Simulation summary

compound & case & theory & remark & O 1s BE shift (initial state only) vs. mean O BE of the defect-free film [eV] & initial-state chemical shift of the O 1s XPS binding energy from the same atom's defect-free value [eV] \\
\hline
amorphous InGaZnO$_{4}$ (a-InGaZnO$_{4}$) & O atom (bonded to 1 In, 1 Ga and 1 Zn; 2.87 Å from the defect) at interstitial H (charge -1; as H on metal; nearest metals Ga at 1.6 Å, Ga at 2.1 Å, Zn at 3.3 Å, In at 3.3 Å and Ga at 3.3 Å) & r²SCAN & not checked against measurements; a learned potential made the glass; usually not the lowest form at this charge; without the cell's charged background, about 0.2 eV higher per unit of positive charge; with the core hole its sign may differ & -0.47 & -0.23 \\